Calculated properties

zinc-blende Si0.5Ge0.5 (space group F-43m), (110) surface, 11.7 Å film with H-terminated surfaces; PBEsol; film thickness t between the outermost non-hydrogen atom centers: 9.732 angstrom; minimum pair distance r_min (H atoms omitted): 2.382 angstrom
cubic carbon (space group Fd-3m), (111) surface, 12.3 Å film with H-terminated surfaces; PBEsol; film thickness t between the outermost non-hydrogen atom centers: 10.74 angstrom; minimum pair distance r_min (H atoms omitted): 1.529 angstrom
hexagonal-diamond germanium (space group P6_3/mmc), (0001) surface, 13.2 Å film with H-terminated surfaces; r²SCAN; film thickness t between the outermost non-hydrogen atom centers: 10.63 angstrom; minimum pair distance r_min (H atoms omitted): 2.438 angstrom
hexagonal diamond silicon, (11-20) surface, 9.5 Å film with H-terminated surfaces; LDA; film thickness t between the outermost non-hydrogen atom centers: 7.582 angstrom; minimum pair distance r_min (H atoms omitted): 2.332 angstrom
2H-silicon carbide, (11-20) surface, 7.7 Å film with H-terminated surfaces; PBE; film thickness t between the outermost non-hydrogen atom centers: 6.146 angstrom; minimum pair distance r_min (H atoms omitted): 1.876 angstrom
hexagonal ordered Sn0.5Ge0.5 (space group P6_3mc), (10-10) surface, 7.5 Å film with H-terminated surfaces; r²SCAN; film thickness t between the outermost non-hydrogen atom centers: 4.907 angstrom; minimum pair distance r_min (H atoms omitted): 2.632 angstrom
rhombohedral ordered Si0.5Sn0.5 (space group R-3m), (11-20) surface, 6.4 Å film with H-terminated surfaces; PBE; film thickness t between the outermost non-hydrogen atom centers: 4.610 angstrom; minimum pair distance r_min (H atoms omitted): 2.393 angstrom
α-Sn (space group Fd-3m), (001) surface, 11.6 Å film, hydrogen-capped; PBE; film thickness t between the outermost non-hydrogen atom centers: 9.802 angstrom; minimum pair distance r_min (H atoms omitted): 2.851 angstrom